1. In-Ga-Zn oxide (amorphous, 2:3:1 metal atomic ratio), O atom (bonded to 2 In and 1 Ga; 3.60 Å from the defect) at an O vacancy holding two H (charge 0; as two H on metals; the missing O was bonded to 2 In and 1 Ga; nearest metals Ga at 1.8 Å, In at 2.1 Å, In at 2.5 Å, Ga at 3.0 Å and Zn at 3.0 Å): r2SCAN (remark: not checked against measurements; a learned potential made the glass; with the core hole its sign may differ) initial-state chemical shift of the O 1s binding energy from its mean in the defect-free film 0.06 eV, initial-state O 1s core-level binding energy shift relative to the same atom in the defect-free structure 0.25 eV
2. a-In-Zn-O (cation ratio In:Zn = 1:5), O atom (bonded to 2 In and 2 Zn; 3.80 Å from the defect) at interstitial H (charge +1; as a hydroxyl; nearest metals In at 2.5 Å, Zn at 2.5 Å, Zn at 2.6 Å, Zn at 2.8 Å and Zn at 2.8 Å): r2SCAN (remark: not checked against measurements; a learned potential made the glass; includes a lasting rearrangement of the glass; without the cell's charged background, about 0.2 eV higher per unit of positive charge; with the core hole its sign may differ) initial-state chemical shift of the O 1s binding energy from its mean in the defect-free film 0.25 eV, initial-state O 1s core-level binding energy shift relative to the same atom in the defect-free structure 0.13 eV
3. In-Ga-Zn oxide (amorphous, 3:1:1 metal atomic ratio), O atom (bonded to 2 In and 2 Ga; 1.59 Å from the defect) at an O vacancy (charge +2; the missing O was bonded to 2 In and 1 Ga; nearest metals Ga at 1.7 Å, In at 2.1 Å, In at 2.3 Å, In at 3.2 Å and Ga at 3.3 Å): r2SCAN (remark: not checked against measurements; a learned potential made the glass; without the cell's charged background, about 0.2 eV higher per unit of positive charge; with the core hole its sign may differ) initial-state chemical shift of the O 1s binding energy from its mean in the defect-free film 0.99 eV, initial-state O 1s core-level binding energy shift relative to the same atom in the defect-free structure 0.29 eV
4. amorphous In-Zn oxide (In:Zn = 5:1), O atom (bonded to 3 In; 2.39 Å from the defect) at interstitial H (charge -1; as H on metal; nearest metals Zn at 1.7 Å, In at 1.9 Å, In at 2.3 Å, In at 3.1 Å and In at 3.4 Å): r2SCAN (remark: not checked against measurements; a learned potential made the glass; usually not the lowest form at this charge; without the cell's charged background, about 0.2 eV higher per unit of positive charge; with the core hole its sign may differ) initial-state chemical shift of the O 1s binding energy from its mean in the defect-free film -0.01 eV, initial-state O 1s core-level binding energy shift relative to the same atom in the defect-free structure -0.22 eV
5. a-Ga-Zn-O (cation ratio Ga:Zn = 5:1), O atom (bonded to 3 Ga; 3.75 Å from the defect) at an O vacancy holding one H (charge -1; as H on metal; the missing O was bonded to 2 Ga and 1 Zn; nearest metals Ga at 1.4 Å, Ga at 1.8 Å, Zn at 2.8 Å, Ga at 3.2 Å and Ga at 3.3 Å): r2SCAN (remark: not checked against measurements; a learned potential made the glass; metals trap two of the electrons; without the cell's charged background, about 0.2 eV higher per unit of positive charge; with the core hole its sign may differ) initial-state chemical shift of the O 1s binding energy from its mean in the defect-free film 0.31 eV, initial-state O 1s core-level binding energy shift relative to the same atom in the defect-free structure -0.13 eV
6. a-Ga-Zn-O (cation ratio Ga:Zn = 1:2), O atom (bonded to 3 Ga; 3.80 Å from the defect) at an O vacancy holding one H (charge +1; as H on metal; the missing O was bonded to 2 Ga and 1 Zn; nearest metals Ga at 2.1 Å, Zn at 2.3 Å, Ga at 2.4 Å, Ga at 3.0 Å and Zn at 3.2 Å): r2SCAN (remark: not checked against measurements; a learned potential made the glass; includes a lasting rearrangement of the glass; without the cell's charged background, about 0.2 eV higher per unit of positive charge; with the core hole its sign may differ) initial-state chemical shift of the O 1s binding energy from its mean in the defect-free film 0.69 eV, initial-state O 1s core-level binding energy shift relative to the same atom in the defect-free structure 0.26 eV
7. amorphous In-Ga oxide (In:Ga = 1:2), O atom (bonded to 2 In and 1 Ga; 3.53 Å from the defect) at an O vacancy (charge +2; the missing O was bonded to 2 In and 1 Ga; nearest metals In at 1.6 Å, Ga at 2.6 Å, In at 2.6 Å, Ga at 3.1 Å and Ga at 3.6 Å): r2SCAN (remark: not checked against measurements; a learned potential made the glass; includes a lasting rearrangement of the glass; without the cell's charged background, about 0.2 eV higher per unit of positive charge; with the core hole its sign may differ) initial-state chemical shift of the O 1s binding energy from its mean in the defect-free film -0.22 eV, initial-state O 1s core-level binding energy shift relative to the same atom in the defect-free structure -0.09 eV
8. In-Ga-Zn oxide (amorphous, 10:1:1 metal atomic ratio), O atom (bonded to 4 In; 3.70 Å from the defect) at interstitial H (charge +1; as a hydroxyl; nearest metals In at 2.8 Å, In at 2.9 Å, In at 2.9 Å, In at 3.0 Å and In at 3.0 Å): r2SCAN (remark: not checked against measurements; a learned potential made the glass; includes a lasting rearrangement of the glass; without the cell's charged background, about 0.2 eV higher per unit of positive charge; with the core hole its sign may differ) initial-state chemical shift of the O 1s binding energy from its mean in the defect-free film -0.21 eV, initial-state O 1s core-level binding energy shift relative to the same atom in the defect-free structure 0.07 eV
9. a-In-Ga-O (cation ratio In:Ga = 1:5), O atom (neighbours Ga at 1.83 Å (which has 4 O), Ga at 1.86 Å (4 O), In at 2.07 Å (5 O)), pristine, quenched model 6: r2SCAN (remark: not checked against measurements; a learned potential made the glass) initial-state chemical shift of the O 1s binding energy from its mean in the defect-free film -0.09 eV
10. a-Ga-Zn-O (cation ratio Ga:Zn = 1:1), O atom (bonded to 2 Ga and 1 Zn; 3.04 Å from the defect) at an O vacancy (charge +2; the missing O was bonded to 2 Ga and 1 Zn; nearest metals Ga at 2.0 Å, Ga at 2.4 Å, Zn at 2.7 Å, Ga at 3.5 Å and Ga at 3.7 Å): r2SCAN (remark: not checked against measurements; a learned potential made the glass; without the cell's charged background, about 0.2 eV higher per unit of positive charge; with the core hole its sign may differ) initial-state chemical shift of the O 1s binding energy from its mean in the defect-free film 0.36 eV, initial-state O 1s core-level binding energy shift relative to the same atom in the defect-free structure 0.17 eV
11. In-Ga-Zn oxide (amorphous, 5:1:6 metal atomic ratio), O atom (bonded to 2 In and 2 Zn; 2.74 Å from the defect) at an O vacancy with one H 2.5 Å away (charge -1; as H on metal; the missing O was bonded to 3 In; the metals nearest to the vacant site are In at 1.9 Å, In at 2.2 Å, In at 2.4 Å, In at 2.5 Å and Ga at 3.6 Å): r2SCAN (remark: not checked against measurements; a learned potential made the glass; it may ionize in a larger cell; metals trap two of the electrons, and in HSE06 such forms are almost never as stable as charge +1; includes a lasting rearrangement of the glass; without the cell's charged background, about 0.2 eV higher per unit of positive charge; with the core hole its sign may differ) initial-state chemical shift of the O 1s binding energy from its mean in the defect-free film -0.13 eV, initial-state O 1s core-level binding energy shift relative to the same atom in the defect-free structure 0.08 eV
12. In-Ga-Zn oxide (amorphous, 1:2:1 metal atomic ratio), O atom (bonded to 1 In, 1 Ga and 1 Zn; 3.04 Å from the defect) at an O vacancy holding two H (charge +2; as one H on metal and a hydroxyl; the missing O was bonded to 1 In, 1 Ga and 1 Zn; nearest metals Zn at 1.9 Å, Ga at 2.1 Å, In at 2.9 Å, Ga at 3.3 Å and Ga at 3.3 Å): r2SCAN (remark: not checked against measurements; a learned potential made the glass; without the cell's charged background, about 0.2 eV higher per unit of positive charge; with the core hole its sign may differ) initial-state chemical shift of the O 1s binding energy from its mean in the defect-free film 0.59 eV, initial-state O 1s core-level binding energy shift relative to the same atom in the defect-free structure 0.35 eV